DFT results

We ran PBE+D3 on the (100) surface of tetragonal Al<sub>2</sub>BP<sub>3</sub> in I-4m2 (thickness t = 3.6 Å) (remark: doubtful: it includes the strain energy of another functional's geometry) and found that its surface energy is 0.87 J/m2.

We ran TPSS on the (110) surface of monoclinic cadmium pyrovanadate (Cd<sub>2</sub>V<sub>2</sub>O<sub>7</sub>) in C2/m (thickness t = 11.1 Å) (remark: doubtful: it includes the strain energy of another functional's geometry) and found that its surface energy is 0.35 J/m2.